Cu3Zn2Sb (P-3m1) was studied in hybrid DFT (HSE06) (remark: without LO-TO splitting), where its ω_max(Γ) equals 170 cm-1. ZrPtCoAl (F-43m) was studied in DFT (r2SCAN) (remark: not the ground state; without LO-TO splitting), where its ω_max(Γ) equals 266 cm-1. In4AlPSb4 (R3m) (constrained to the Ga4AlPSb4 lattice) was studied in PET-MAD-S 1.6 (machine-learned potential) (remark: without LO-TO splitting), where its ω_max(Γ) equals 368 cm-1. Within hybrid DFT (HSE06), α-hexacelsian (barium aluminum silicate) (remark: without LO-TO splitting) is found to have an ω_max(Γ) of 1184 cm-1. Within SevenNet-l3i5 (machine-learned potential), RuPtAgAl (F-43m) (remark: without LO-TO splitting) is found to have an ω_max(Γ) of 239 cm-1. BeAg2GeTe3Se (P1) (-1.5% biaxial strain in the (001) plane) was studied in DFT (r2SCAN) (remark: without LO-TO splitting), where its ω_max(Γ) equals 461 cm-1. K2GaScO4 (P2/m) was studied in HISS+SOC (remark: without LO-TO splitting), where its ω_max(Γ) equals 597 cm-1. In4Ga3P3As4 (R3m) (-1.5% uniaxial strain along [0001]) was studied in PET-OMat-S (machine-learned potential) (remark: without LO-TO splitting), where its ω_max(Γ) equals 345 cm-1. HgSnSe (Cmme) (+2% biaxial strain parallel to (001), zero out-of-plane strain) was studied in r2SCAN+rVV10 (remark: without LO-TO splitting), where its ω_max(Γ) equals 155 cm-1. Within DFT (PBEsol), Ga3AlN4 (R3m) (remark: without LO-TO splitting) is found to have an ω_max(Γ) of 763 cm-1. Within hybrid DFT (HSE06), Hg2Zn3S5 (R3m) (remark: without LO-TO splitting) is found to have an ω_max(Γ) of 335 cm-1. alpha-strontium metasilicate (C2/c) (-0.8% (100) biaxial strain) was studied in DFT (PBEsol) (remark: without LO-TO splitting), where its ω_max(Γ) equals 1129 cm-1. HfWO5 (Amm2) was studied in DFT (r2SCAN) (remark: without LO-TO splitting), where its ω_max(Γ) equals 928 cm-1. δ-tungsten mononitride (+0.75% shear deformation between [0001] and [1-100]) was studied in DFT (PBEsol) (remark: without LO-TO splitting), where its ω_max(Γ) equals 491 cm-1. NaSrAlH6 (F-43m) (+1.5% shear deformation between [001] and [110]) was studied in r2SCAN+D4 (remark: without LO-TO splitting), where its ω_max(Γ) equals 1590 cm-1. InB2P3 (P3m1) was studied in DFT (PBEsol) (remark: without LO-TO splitting), where its ω_max(Γ) equals 817 cm-1. Within optB88-vdW, TeI3 (Cm) (on the lattice of TeBr3) (remark: without LO-TO splitting) is found to have an ω_max(Γ) of 195 cm-1. ScRuNiIn (F-43m) was studied in hybrid DFT (HSE06) (remark: without LO-TO splitting), where its ω_max(Γ) equals 246 cm-1. Rh2PdZn3 (P4/mmm) (12 GPa) was studied in DFT (r2SCAN) (remark: without LO-TO splitting), where its ω_max(Γ) equals 254 cm-1. Within DFT (r2SCAN), Fr4SeS5 (Cm) (remark: without LO-TO splitting) is found to have an ω_max(Γ) of 461 cm-1. Within DFT (r2SCAN), CoAg5 (Cmmm) (remark: not the ground state; without LO-TO splitting) is found to have an ω_max(Γ) of 174 cm-1. Within DFT (PBEsol), GaAlAs2 (Pmm2) (constrained to the GaAlP2 lattice) (remark: without LO-TO splitting) is found to have an ω_max(Γ) of 418 cm-1. La2In2O2Se3S (Pmc21) was studied in SevenNet-0 (machine-learned potential) (remark: without LO-TO splitting), where its ω_max(Γ) equals 476 cm-1. Y2LuCrO (P4/mmm) (15 GPa) was studied in DFT (PBEsol) (remark: without LO-TO splitting), where its ω_max(Γ) equals 539 cm-1.